Q: What does r2SCAN+U give for Ca1 O4 Ti2 (space group Cmcm)?
A: The bulk-to-shear modulus ratio is 1.80, the vl is 8.46 km/s, the shear-wave speed cs is 4.77 km/s, the vm is 5.31 km/s, the Debye temperature (ΘD) is 710 K and the minimum lattice thermal conductivity is 2.0 W/m·K.

Task: estimate the r²SCAN result for Y2Pt2In (space group P4/mbm).
Answer: ρ × λ (worst axis) 16.4 ×10⁻¹⁶ Ω m²

Task: estimate the r²SCAN result for CePSe (space group C2/m).
Answer: formation energy from the elements -1.71 eV per atom

Q: What does r2SCAN+rVV10 give for C13H13ClCuN2O3 (space group P-1)?
A: The formation energy from the elements is -0.26 eV per atom.

Task: estimate the r2SCAN shifted to the HSE06 gap result for lorenzenite (Na2Ti2Si2O9).
Answer: direct absorption onset at α = 1 μm⁻¹ 5.16 eV, computed E_onset − Eg 0.07 eV, direct absorption onset at α = 10 μm⁻¹ 5.18 eV, α_direct at λ = 589 nm 0.00 per μm and ideal solar cell efficiency for a 0.5 μm thick absorber with direct absorption only 0.0 %

Task: estimate the r2SCAN+rVV10 result for Cs1 Cu1 O2 Rb4 Se1 (space group P4/mmm).
Answer: electric field gradient Vzz at Cs -15.4 ×10²¹ V/m², asymmetry parameter η of the Cs EFG tensor 0.00, unsigned quadrupole coupling constant (QCC) of Cs 1.28 MHz, highest ν_NQR(Cs) 0.274 MHz, electric field gradient Vzz at Rb -12.1 ×10²¹ V/m² and asymmetry parameter η of the Rb EFG tensor 0.10

Q: What does r2SCAN + SOC give for potassium tin tribromide (KSnBr3) (space group Cmcm)?
A: The r2SCAN gap with SOC is 2.19 eV.

Q: What does HSE06 give for Ca1 O9 Sr2 Ti3 (space group Pm)?
A: The computed electronic band gap Eg with SOC included is 3.71 eV.

Task: estimate the r²SCAN result for Ag1 F9 Na2 Rb3 (space group C2/m).
Answer: volume per atom 16.2 A^3/atom

Task: estimate the r2SCAN+rVV10 shifted to the HSE06 gap result for KYI4 (space group C2/m).
Answer: direct absorption onset at α = 1 μm⁻¹ 3.88 eV, computed E_onset − Eg 0.75 eV, direct absorption onset at α = 10 μm⁻¹ 4.41 eV, α_direct at λ = 589 nm 0.00 per μm and ideal solar cell efficiency for a 0.5 μm thick absorber with direct absorption only 1.2 %

Q: What does r²SCAN give for Al1 Ca1 Ir2 Si1 (space group P4/nmm)?
A: The g(EF) is 0.30 per eV per atom.

Task: estimate the r²SCAN result for Ag1 Cu1 Ir1 (space group P4/nmm).
Answer: interband contribution to ε2 at 0.5 eV 69, interband contribution to ε2 at 0.75 eV 65, interband contribution to ε2 at 1 eV 55, interband contribution to ε2 at 1.25 eV 53, interband contribution to ε2 at 1.5 eV 47 and interband contribution to ε2 at 2 eV 25